DFT results

According to r2SCAN meta-GGA, CoSn₆Sb [C2/m, monoclinic] has a ⟨V_Bader⟩(Co) of 15.6 Å^3, a ⟨V_Bader⟩(Sn) of 28.5 Å^3 and a ⟨V_Bader⟩(Sb) of 34.3 Å^3.
At the r2SCAN meta-GGA level, FeNi₇Rh₂ [P1̄, triclinic] shows a ⟨V_Bader⟩(Fe) of 10.2 Å^3, a ⟨V_Bader⟩(Ni) of 10.8 Å^3 and a ⟨V_Bader⟩(Rh) of 14.5 Å^3.